Crystal, Theory, Remark, "Standard deviation over sites of the Fermi level, counted upwards from the conduction band minimum, at which the ion takes two electrons and parts into a neutral O vacancy and a distant ion (charge +1) [eV]"
Cl on O's site in amorphous InGaZnO4 (cooled at 3 K/ps), HISS, "a learned potential made the glass; not checked against measurements; some of the neutral vacancies are shallow in r2SCAN, and may ionise in a larger cell", 0.18
Cl on O's site in amorphous In-Ga-Zn oxide (In:Ga:Zn = 1:1:2), HSE06 (relaxed in HSE06), a learned potential made the glass; not checked against measurements; the sites that gave a value needn't be typical, 0.24
F_O in amorphous In-Ga-Zn-O (In:Ga:Zn = 4:1:1), DD-PBE0, "a learned potential made the glass; not checked against measurements; the sites that gave a value needn't be typical; some of the neutral vacancies are shallow in r2SCAN, and may ionise in a larger cell", 0.10
F_O in amorphous In-Ga-Zn-O (In:Ga:Zn = 5:1:3), HISS, "a learned potential made the glass; not checked against measurements; the sites that gave a value needn't be typical; some of the neutral vacancies are shallow in r2SCAN, and may ionise in a larger cell", 0.29
Cl_O in amorphous In-Ga-Zn-O (In:Ga:Zn = 3:2:1), HSE06 (relaxed in HSE06), "a learned potential made the glass; not checked against measurements; some of the neutral vacancies are shallow in r2SCAN, and may ionise in a larger cell", 0.30